1. potassium tetrabromomercurate (Pbam): hybrid DFT (HSE06) calculated lowest direct bandgap 3.18 eV
2. AgBr (Pm-3m): hybrid DFT (HSE06) calculated lowest direct bandgap 1.54 eV, D<sub>calc</sub> 5.45 g/cm^3, decomposition energy (negative if stable) 210 meV per atom [expt.: AgBr (Fm-3m): density 6.47 g/cm³ (single crystal, 293 K); AgBr (phase not stated): smallest direct gap 4.44 eV (4.2 K, exciton peak plus binding energy, optical absorption)]
3. InCl (Cmcm): r²SCAN+rVV10 calculated lowest direct bandgap 1.25 eV
4. Mg<sub>19</sub>Al<sub>6</sub>O<sub>28</sub> (R-3m): r²SCANh calculated lowest direct bandgap 6.62 eV, D<sub>calc</sub> 3.63 g/cm^3
5. CsP<sub>2</sub>N<sub>3</sub>F<sub>2</sub> (P31m): hybrid DFT (HSE06) calculated lowest direct bandgap 6.53 eV
6. AuTeI (P2<sub>1</sub>/c): HSE06+D3 calculated lowest direct bandgap 1.35 eV, D<sub>calc</sub> 8.25 g/cm^3 [expt.: optical gap 0.9 eV (approximate value, spectral reflectance)]
7. GaAl(BO<sub>3</sub>)<sub>2</sub> (R32): hybrid DFT (HSE06) calculated lowest direct bandgap 6.77 eV, D<sub>calc</sub> 4.32 g/cm^3, decomposition energy (negative if stable) 14 meV per atom
8. PtScF<sub>6</sub> (P-1): hybrid DFT (HSE06) calculated lowest direct bandgap 3.05 eV
9. Ba2Mn2As2O (P-4m2): DFT (r2SCAN) calculated lowest direct bandgap 0.48 eV
10. LiHoS2 (R-3m): hybrid DFT (HSE06) (remark: 4f levels left out) calculated lowest direct bandgap 3.95 eV
11. RbAu<sub>2</sub>As (Pnma): hybrid DFT (HSE06) calculated lowest direct bandgap 2.04 eV
12. CsTaS3 (P212121): hybrid DFT (HSE06) calculated lowest direct bandgap 1.17 eV
13. CsK(ClO<sub>4</sub>)<sub>2</sub> (R-3m): hybrid DFT (HSE06) calculated lowest direct bandgap 7.76 eV, D<sub>calc</sub> 2.82 g/cm^3, decomposition energy (negative if stable) 59 meV per atom
14. B<sub>4</sub>H<sub>4</sub>S<sub>6</sub> (P1): r²SCAN+D4 calculated lowest direct bandgap 3.16 eV
15. RbAlSe<sub>2</sub> (I-4m2): hybrid DFT (HSE06) calculated lowest direct bandgap 3.01 eV
16. Ra<sub>2</sub>FeTaO<sub>6</sub> (P4/mmm): PBE+U calculated lowest direct bandgap 1.00 eV